Simulation summary

one-shot HSE06 on r²SCAN+rVV10 orbitals and geometries predicts that a free-standing (11-20) film of 10 cation layers cut from wurtzite (P63mc) GaN (with 3 H2O taken up on each face per 29 Å² cell) (remark: not checked against measurements; some molecules are loosely bound and turn easily; sensitive to the arrangement of H; the k-mesh can miss a band edge) has an electron affinity (E_vac − bulk EC), higher-E_vac face of 3.27 eV and an electron affinity E_vac − EC (bulk EC, lower of the two faces' vacuum levels) of 3.16 eV.

ωB97M-V//ωB97X-D3(BJ) gives the gas-phase reaction Si(CH3)2(N(CH3)2)2 + Si(OH)(CH3)(OSiH3)2 → Si(CH3)(OSiH3)2(OSi(CH3)2(N(CH3)2)) + HN(CH3)2 (second reactant: a molecular model of a silanol beside a methyl; surface modeled: a low-k organosilicate) (remark: not checked against measurements; part of the path wasn't followed, so the barrier may be higher) an enthalpy barrier at 298 K with respect to the free reactants on the singlet potential energy surface of 23.4 kJ/mol.

B3LYP-D4/C-PCM predicts that the third intermediate in the aqueous cleavage of the Si-O bond of SiF3-OSi(OH)3 (a cluster model of SiO2) by H3PO4 (3 further explicit waters, etchant at 1 mol/L, associative path; at this point: adduct) has a r(Si–O_leaving) of 1.888 Å.

r²SCAN+rVV10 predicts that hexafluoroacetylacetone (enol) adsorbed on bare tungsten(110) (1.13 nm² cell) has a closest approach of the molecule's O to any surface W atom of 2.00 Å, a closest approach of the molecule's C to any surface W atom of 2.18 Å, a closest approach of the molecule's F to any surface W atom of 2.53 Å, a relative lengthening of the molecule's most elongated O-C bond upon adsorption of 14 % and a Bader charge of the adsorbate of -1.67 e.

r²SCAN (VASP) predicts that N on Ge's site at the I3 (T2) stacking fault on (0001) in hexagonal Ge (P63/mmc, no. 194) (charge +1) (remark: not checked against measurements; the charge may not stay on the guest) has a segregation energy at the site closest to the fault plane (negative = bound) of -0.002 eV and an E_seg at the most stable site near the fault, negative for binding of -0.006 eV.

LAK on r²SCAN geometries gives an O atom (bonded to 2 In and 1 Zn; 2.52 Å from the defect) at an O vacancy (charge 0; the missing O was bonded to 3 In; nearest metals In at 1.9 Å, In at 2.0 Å, In at 3.0 Å, Zn at 3.3 Å and In at 3.6 Å) in amorphous InGaZnO4 of low density (4.75 g/cm³) (remark: such values missed their lab check; a learned potential made the glass) a C_Q (e²qQ/h) of ¹⁷O of 4.93 MHz.

transition-state theory on r²SCAN+rVV10 predicts that the reaction N-SiH2(NEt2)* + N → N-SiH2(NEtCHMe)* + NH (hydrogen abstraction by a radical; following N-H* + SiH2(NEt2)2 → N-SiH2(NEt2)* + HNEt2; the grafted Si is bonded to one NH of the surface) on β-Si3N4(0001) with 6.0 NH2 and 6.0 NH per nm² (1.50 nm² cell) (remark: not checked against measurements) has a log10 of the number of barrier crossings per second per free site from the gas at 1 Torr and 100 °C of 2.1, a log10 of the number of barrier crossings per second per free site from the gas at 1 Torr and 200 °C of 2.7, a log10 of the number of barrier crossings per second per free site from the gas at 1 Torr and 300 °C of 3.2 and a log10 of the number of barrier crossings per second per free site from the gas at 1 Torr and 400 °C of 3.5.

rev-vdW-DF2//r²SCAN+rVV10 predicts that the reaction O-Hf(C5H5)2Cl* + H2O → O-Hf(C5H5)2(OH)* + HCl (co-reactant's ligand exchange; following O-H* + HfCp2Cl2 → O-Hf(C5H5)2Cl* + HCl; the grafted Hf is bonded to one O of the surface) on α-cristobalite SiO2(101) terminated by 4.9 non-geminal single silanol groups per nm² (1.63 nm² cell) (remark: not checked against measurements) has an energy of adsorption before reaction, with negative values for bound states of -0.68 eV, a net reaction energy including product desorption, from separated reactants to separated products of 0.50 eV, an energy of reaction from isolated reactants to adsorbed products, before any product desorbs of 0.35 eV and an energy needed to release the adsorbed product into the gas phase of 0.15 eV.

PBEsol + non-self-consistent spin-orbit coupling on rescaled r²SCAN geometries gives a free-standing 0.43 nm thick (111) film of RuAl (Pm-3m) (5 atomic layers, both faces Al-terminated, 300 K, current along [10-1]) (remark: not checked against measurements; functionals differ widely on its moments) a G_ball/W (ΔEF = -0.2 eV) of 4.31 G₀/nm, a G_ball/W (ΔEF = -0.1 eV) of 4.28 G₀/nm, a G_ball/W (ΔEF = +0.1 eV) of 5.17 G₀/nm and a G_ball/W (ΔEF = +0.2 eV) of 5.64 G₀/nm.

r²SCAN+rVV10//rev-vdW-DF2 gives *Al(CH3CH(CH2)CH3)2(Me-amd) → *Al(CH3CH(CH2)CH3)2 + *Me-amd over Al3Sc(111) (Al/Sc-terminated) (Me-amd: N,N'-dimethylacetamidinate) (remark: this method puts whole depositions too far uphill) a ΔE_rxn (species adsorbed separately) of -0.42 eV.

r²SCAN+rVV10 predicts that the reaction O-H* + hexyne → O-(hexyne·H)* (hexyne = 3-hexyne) on amorphous WO3 with 4.1 OH per nm² (a model of tungsten's native oxide) (1.46 nm² cell) (remark: one patch of a glass that a learned potential made) has a Bader partial charge on the reacting O atom in the transition-state structure of -0.94 e and a Bader partial charge on the reacting H atom in the transition-state structure of 0.29 e.

optB86b-vdW gives monolayer SnS2 on monolayer GaSe in parallel alignment, on sliding from AbbA BcA to AbbA CaB registry (sites lettered from the bottom, anions in capitals, strained to a common lattice) (remark: not checked against measurements) a lattice constant a of 3.721 Å, a change in the potential step ΔV = V(vacuum above) − V(vacuum below) of 87.0 mV and a 2D ferroelectric polarization (half the magnitude of the out-of-plane dipole change per area on switching) of 0.385 pC/m.